Simulation summary

## monoclinic Li5Al10Nb3V2N20 [P21]
r²SCAN results
calculated density: 3.62 g/cm^3

## BeTa4Se8 [F-43m]
r2SCAN+rVV10 results
calculated density: 8.38 g/cm^3
energy relative to competing phases: 11 meV/atom
atomization energy per atom: 5.40 eV per atom

## rhombohedral TiNb2MoB4C2 [R3m]
GGA-PBEsol results
calculated density: 6.95 g/cm^3
energy relative to competing phases: 119 meV/atom
total DOS at the Fermi energy: 0.51 per eV per atom

## monoclinic CaNiF5 [C2/c]
r2SCAN+U results
calculated density: 3.37 g/cm^3
energy relative to competing phases: -3 meV/atom

## tetragonal PbHg2Te4 [I-4]
r2SCAN+rVV10 results
calculated density: 7.57 g/cm^3
energy relative to competing phases: 126 meV/atom
atomization energy per atom: 2.19 eV per atom
total DOS at the Fermi energy: 0.03 per eV per atom

## trigonal InMoS3 [P312]
rev-vdW-DF2 results
calculated density: 4.76 g/cm^3
energy relative to competing phases: 29 meV/atom

## Sc5ZrN4 [C2/m]
r²SCAN results
calculated density: 4.37 g/cm^3
energy relative to competing phases: 58 meV/atom
atomization energy per atom: 6.20 eV per atom
total DOS at the Fermi energy: 0.31 per eV per atom

## orthorhombic Ba3Zn7O10 [Cmc21]
r²SCAN results
calculated density: 6.23 g/cm^3
energy relative to competing phases: 35 meV/atom
atomization energy per atom: 4.22 eV per atom

## tetragonal MoReSi2 [P4mm]
r²SCAN results
calculated density: 10.35 g/cm^3
energy relative to competing phases: 32 meV/atom
atomization energy per atom: 5.94 eV per atom
total DOS at the Fermi energy: 0.28 per eV per atom

## monoclinic LaNi3O6 [C2/m]
r2SCAN+U results
calculated density: 5.59 g/cm^3
energy relative to competing phases: 88 meV/atom

## orthorhombic YTc4Si2 [Cmmm]
GGA-PBEsol results
calculated density: 7.97 g/cm^3
energy relative to competing phases: 45 meV/atom
total DOS at the Fermi energy: 0.86 per eV per atom

## monoclinic AsTeSe4 [C2/m]
r2SCAN+D4 results
calculated density: 5.69 g/cm^3
energy relative to competing phases: 78 meV/atom
total DOS at the Fermi energy: 0.46 per eV per atom